First-principles data

At the transition-state theory on r²SCAN+rVV10 level, a single Ru adatom on the W(110) surface alloy with 25 at.% In in the outermost layer (remark: not checked against measurements; the added element's arrangement is assumed) shows a k_hop per path along the easiest direction (T = 25 °C) of 2.2e-19 s⁻¹, a k_hop per path along the easiest direction (T = 100 °C) of 3.8e-13 s⁻¹, a k_hop per path along the easiest direction (T = 250 °C) of 5e-06 s⁻¹ and a k_hop per path along the easiest direction (T = 400 °C) of 0.044 s⁻¹.